First-principles data

Within HSE, orthorhombic AlInB$_2$P$_4$ (Pmm2) (at p = 2.5 GPa) is found to have a calculated E$_g$ of 0.98 eV.
Within HSE, tetragonal Li$_5$PSe (P4/mmm) (in the unit cell of Li$_5$PS) is found to have a calculated E$_g$ of 2.08 eV.
In the lab, unstrained Sn2Rh (C16, I4/mcm) shows a band gap of 0 eV (a metal, no gap). cubic Sn$_2$Rh (Fm-3m) (under biaxial strain of -2% in the (001) plane) was studied in HISS, where its calculated E$_g$ equals 0.00 eV.
Within r²SCAN, IrPdCuGa (F-43m) (at 10 GPa) is found to have a calculated E$_g$ of 0.00 eV.